trigonal Sm₂Mg₂NiCuBi₄ (P3m1), (112̄0) facet
functional: DFT-r2SCAN
remark: on (11−20), next to Ni and Sm, at a higher saddle than the lowest, with the bond at 1.30 Å
E_TS for H₂ dissociation in r2SCAN: -0.32 eV